DFT results

formula, symmetry, lab value, method, remark, energy of formation [eV per atom]
Ta₃NbC₃Si, "Immm, orthorhombic", -, DFT (PBE), -, -0.20
CrFeCoNi, "Pmm2, orthorhombic", -, r2SCAN meta-GGA, doubtful: it includes the strain energy of another functional's geometry, 0.17
W4TiCN4, P3m1, -, DFT (PBE), -, -0.37
A15 Mo₃Si, -, "formation enthalpy = -125.2 kJ/mol (single crystal, 298 K)", PET-OMat-S (machine-learned potential), -, -0.33